DFT results

[DFT (r2SCAN)] amorphous InGaZnO_x (In/Ga/Zn molar ratio 1/2/1), O atom (bonded to 2 Ga and 1 Zn; 2.85 Å from the defect) at interstitial H (charge -1; as H on metal; nearest metals Ga at 1.5 Å, Zn at 2.3 Å, Ga at 3.1 Å, Ga at 3.2 Å and Ga at 3.2 Å) (remark: not checked against measurements; a learned potential made the glass; usually not the lowest form at this charge; without the cell's charged background, about 0.2 eV higher per unit of positive charge; with the core hole its sign may differ): O 1s BE shift (initial state only) vs. mean O BE of the defect-free film = -0.14 eV, ΔE_B(O 1s, initial state) with respect to the same site in the defect-free cell = 0.20 eV
[PBEsol ΔSCF on HSE06 geometries] a-HfO2-coated a-In3GaZn2O8, Zn atom (bonded to 3 O at 1.97 to 2.15 Å and 1 Ga at 2.48 Å; 1.6 Å from the defect's centre; 1.3 Å into the amorphous In3GaZn2O8 from the interface) at an O vacancy (charge 0; 0.5 Å into the amorphous In3GaZn2O8 from the interface) in a stack (remark: atoms' shifts narrowly missed their lab check; one small model of the interface): Zn 2p core-level shift with respect to the mean binding energy in the interior of a-In3GaZn2O8 without the defect = 0.05 eV, Zn 2p binding energy shift due to initial-state effects, relative to the line averaged over the interior of the amorphous In3GaZn2O8 before the defect is introduced = 0.56 eV, core-hole relaxation contribution to the Zn 2p chemical shift vs. the defect-free a-In3GaZn2O8 interior average = -0.51 eV
[r²SCAN on HSE06 geometries] alpha-alumina (R-3c), Ge_Al–Mg_Al, charge -1, spin 1/2, about C3 symmetry, nucleus: Al with 6 O at 1.84 to 1.99 Å, 3.5 Å from the atom with the most spin, mean of 3 alike (remark: this charge is never the stable one; the isotropic part lacks core polarization): ²⁷Al isotropic hyperfine coupling constant = 6.50 MHz, b(²⁷Al) = (A_∥ − A_iso)/2 = 0.56 MHz
[r²SCAN+rVV10] O3 adsorbed on bare Ru(10-10), coverage 1.09 per nm², intact (remark: this method missed its lab check; at best metastable, as a reacted form is lower in r2SCAN+rVV10): energy of adsorption, negative when adsorption is favorable = -4.20 eV
[rev-vdW-DF2//r²SCAN+rVV10] β-PbF2(111), reaction Pb* + 2 F* + HBr(g) → Pb vacancy + PbFBr(g) + HF(g) at a top Pb atom (originally bonded to 7 F), 1.35 nm² cell (remark: r2SCAN+rVV10 missed its lab check on which materials etch; may include a rearrangement of the surface; the vacancy's form may be peculiar to r2SCAN+rVV10): overall reaction energy per removed atom = 2.77 eV
[r²SCAN on HSE06 geometries] h-BN (P63/mmc), C on B's site next to C on N's site, at the measured lattice, charge -1, spin 1/2, about C2v symmetry, nucleus: B with 3 N at 1.44 to 1.46 Å, 4.35 Å from the atom with the most spin (remark: in a test radical the isotropic part was over 25% off the all-electron value): isotropic ¹¹B hyperfine coupling constant = 2.69 MHz, ¹¹B anisotropic hyperfine constant b (A∥ = a + 2b) = 0.94 MHz
[RPBE-D3(0) on r²SCAN+rVV10 geometries] one S atom on a suspended h-BN monolayer with a V_B whose 3 rim atoms are O-substituted (remark: r2SCAN+rVV10 missed the one such barrier measured; bonds of the sheet break open; partly strain, at r2SCAN+rVV10's lattice constant): E(TS) − E(sheet) − E(free atom) for passage through the sheet = 1.51 eV, energy relative to an adatom on the pristine sheet, at the transition state for passing through = 2.23 eV
[rev-vdW-DF2] Cp/Rh(100), lateral cell area: 1.82 nm²: work function for an areal density of 2.2 adsorbates per nm² = 4.00 eV, mean net charge per adsorbate from Bader analysis, coverage 2.2 per nm² = -0.26 e, work function for an areal density of 2.8 adsorbates per nm² = 3.84 eV, mean net charge per adsorbate from Bader analysis, coverage 2.8 per nm² = -0.29 e, work function for an areal density of 3.3 adsorbates per nm² = 3.74 eV, mean net charge per adsorbate from Bader analysis, coverage 3.3 per nm² = -0.33 e
[HISS] 4H-SiC (P63mc), vanadium (V, which isn't a vacancy) on Si's site next to a vacancy of Si, on the hexagonal site of Si and the quasi-cubic site of Si, net spin 0 μB at charge +1 and 1 μB at charge 0, in a metastable form at charge +1 (remark: the same atoms are lower as another defect; the spin is unsure; may be a broken-symmetry spin state; a lower electronic state was found; such values missed their lab check): E_em for electron capture at q = +1 (vertical, if radiative) = 3.19 eV, vertical absorption energy for exciting a valence band electron to the defect at charge +1 = 0.49 eV
[RPBE on rescaled r²SCAN geometries] an extra O atom in amorphous Ru80P20, in one cell, at the highest saddle of the easiest endless path, with nearby atoms Ru 1.95, Ru 2.00, Ru 2.03, Ru 2.06 Å away, without zero-point energy (remark: not checked against measurements; for H in metallic glasses such barriers are mostly above the measured ones; a learned potential made the glass): activation energy for permeation per atom relative to triplet O2 gas = 1.22 eV
[harmonic transition-state theory on r²SCAN+rVV10//rev-vdW-DF2] reaction CoCp(CO)2* → Co(CO)2* + (Cp)* on Si-terminated CoSi2(111) precovered with 6.1 Co per nm², lateral cell area: 1.49 nm² (remark: the same calculation in rev-vdW-DF2 missed its lab check on clean surfaces' barriers; may include the slab's own magnetism; an adsorbed state may be short-lived; it may split as it lands; may be too fast, as any rise to the separated fragments isn't counted; DFT didn't follow the whole path): log10 k_f(200 °C) in s⁻¹ = 10.5, log10 k_f(300 °C) in s⁻¹ = 11.1, log10 k_f(400 °C) in s⁻¹ = 11.5
[DFT (r2SCAN)] amorphous InGaZnO_x (In/Ga/Zn molar ratio 1/3/6), O atom (bonded to 1 In, 1 Ga and 1 Zn; 3.16 Å from the defect) at an O vacancy (charge 0; the missing O was bonded to 1 Ga and 3 Zn; nearest metals Ga at 1.6 Å, Zn at 1.7 Å, Zn at 1.8 Å, Zn at 2.7 Å and Zn at 3.0 Å) (remark: such values missed their lab check; a learned potential made the glass): ¹⁷O QCC (C_Q) = 5.29 MHz, asymmetry parameter of the nuclear quadrupole interaction = 0.65
[harmonic transition-state theory on r²SCAN+rVV10//rev-vdW-DF2] MoOBr3(ads) → MoBr3(ads) + O(ads) on hexagonal MoSi2(10-11) (Si termination) (remark: the same calculation in rev-vdW-DF2 missed its lab check on barriers; the surface itself rearranges; further bonds break past the saddle): log10 k_f(200 °C) in s⁻¹ = 2.8, log10 k_f(300 °C) in s⁻¹ = 4.5, log10 k_f(400 °C) in s⁻¹ = 5.8, common logarithm of the rate constant of the back reaction in s⁻¹ per site, at 300 °C and unit coverages = 2.8
[r²SCAN+rVV10] TiN/o-ZrO2/TiN stack in short circuit ((001)-oriented Pca2_1 film, Ti-terminated (111) electrodes), 8 cation planes thick, rock-salt TiN strained to fit the film, abrupt single-domain model, polarization counted from cubic fluorite, with 1/2 O added and 1/2 H added for each outermost cation at its top interface (remark: not checked against measurements; a band edge is near the Fermi level in r2SCAN+rVV10, so carriers may spill into the film; electrons in the film probably pin an interface's barrier; such voltages were far off in lab checks, mostly with the wrong sign): V_built-in (top-electrode minus bottom-electrode electron barrier, zero electric displacement) = 0.22 V
[HISS] alpha-quartz silica, P_Si–O_i, spin magnetic moments of 1 and 0 μB in charge states 0 and -1, respectively, metastable in charge state -1 (remark: such values missed their lab check): lattice relaxation energy in charge state 0, starting from the relaxed structure of charge state -1 = 1.68 eV, Huang–Rhys factor in charge state 0, starting from the geometry of charge state -1 = 37, effective mode energy in charge state 0, one-dimensional 0/-1 configuration coordinate = 39 meV, lattice relaxation energy in charge state -1, starting from the relaxed structure of charge state 0 = 1.76 eV, Huang–Rhys factor in charge state -1, starting from the geometry of charge state 0 = 38, effective mode energy in charge state -1, one-dimensional 0/-1 configuration coordinate = 40 meV
[DFT (PBEsol)] Ta/Cu(100) (single adatom, 3% biaxial compression) (remark: not checked against measurements; functionals disagree on its spin): adatom migration barrier for hopping in the most favorable direction = 0.775 eV, exchange-mechanism migration barrier of the adatom at the surface = 0.671 eV
[DFT (r2SCAN)] molybdenum mononitride (Pnma), vacancy-mediated migration of K, substituting for Mo, with an Mo vacancy partner, cell setting b < c < a (remark: not checked against measurements; the perfect host can distort, which makes this less sure; a structure wasn't relaxed in its final electronic state): E_b(solute–vacancy), with E_b > 0 for attraction = 0.98 eV
[PBEsol on r²SCAN+rVV10 geometries] a free-standing (010) film of 6 cation layers cut from polar orthorhombic (Pca21) Hf0.5Zr0.5O2, polar axis c, Hf and Zr in alternate planes, 2×1 cell, bare, doped with 2 La for Hf and 1 O vacancy per 53 Å² cell, dopants in the second cation layer (remark: the same calculation in r2SCAN+rVV10 missed its lab check; includes a move of the O vacancy to the surface; the doped film is only metastable with the dopants in the middle): E_seg vs. slab center (negative favors segregation) = 0.009 eV per La
[LAK on r²SCAN geometries] amorphous ternary oxide containing indium and gallium in a mole ratio of 3 to 1, H atom (neighbours In at 1.72 Å (which has 5 O); nearest O at 2.52 and 2.56 Å) at an O vacancy holding one H (charge -1; as H on metal; the missing O was bonded to 3 In and 1 Ga; nearest metals Ga at 1.7 Å, In at 1.9 Å, In at 2.4 Å, In at 2.5 Å and In at 3.6 Å) (remark: such values missed their lab check, which had only other elements; a learned potential made the glass; it may ionize in a larger cell; metals trap two of the electrons, and in HSE06 such forms are almost never as stable as charge +1): electric quadrupole coupling constant C_Q of the ²H nucleus = 0.067 MHz, asymmetry parameter of the nuclear quadrupole interaction = 0.03
[r²SCAN+rVV10] Si(110) covered with hydrogen except at the reacting site, band of the rock of SiH3 bonded to Si (mixed with the motion of the slab's own bonds; 2 modes per cell) at the reacting site after the step SiH4(g) → SiH3* + H* (at two bonded surface atoms (bare Si and bare Si)), A_cell = 1.3 nm² (remark: not checked against measurements; the product may have lower forms): infrared intensity per cell for polarization perpendicular to the surface = 0.9 km/mol
[DFT (r2SCAN)] m-hafnium oxide, S_O–Y_Hf, charge state +3, at the O site coordinated by 3 Hf at 2.04–2.14 Å: Bader atomic charge at a single O site (distance to defect centre: 4.3 Å) = -1.33 e, Bader atomic charge at a single Hf site (distance to defect centre: 4.5 Å) = 2.66 e, Bader atomic charge at a single O site (distance to defect centre: 4.6 Å) = -1.32 e
[DFT (r2SCAN)] amorphous In-Ga-Zn oxide (In:Ga:Zn = 1:4:1), O atom (bonded to 1 In and 2 Ga; 2.61 Å from the defect) at an O vacancy holding one H (charge -1; as H on metal; the missing O was bonded to 3 Ga; nearest metals Ga at 1.6 Å, Ga at 1.7 Å, Ga at 2.1 Å, Ga at 3.4 Å and Ga at 3.5 Å) (remark: not checked against measurements; a learned potential made the glass; metals trap two of the electrons, and in HSE06 such forms are almost never as stable as charge +1; without the cell's charged background, about 0.2 eV higher per unit of positive charge; with the core hole its sign may differ): O 1s BE shift (initial state only) vs. mean O BE of the defect-free film = 0.03 eV, ΔE_B(O 1s, initial state) with respect to the same site in the defect-free cell = -0.18 eV
[r²SCAN on HSE06 geometries] baddeleyite (zirconia), La_Zr–V_O, charge 0, spin 1/2, on the O site with 3 Zr at a mean 2.09 Å, about C1 symmetry, nucleus: Zr with 7 O at 2.04 to 2.29 Å, 3.46 Å from the atom with the most spin (remark: hardly checked against measurements for such a metal; the orbital term is left out, and may be large; the isotropic part lacks core polarization; in a test radical the isotropic part was over 25% off the all-electron value): ⁹¹Zr dipolar hyperfine term T (A∥ = a_iso + 2T) = -0.68 MHz
[ωB97M-V//ωB97X-D3(BJ)] the product complex of the gas-phase ligand exchange WH(CH3)5 + BH3 → WH2(CH3)4 + BH2CH3, singlet (remark: not checked against measurements): enthalpy at 298 K with respect to the infinitely separated reactants = -154.5 kJ/mol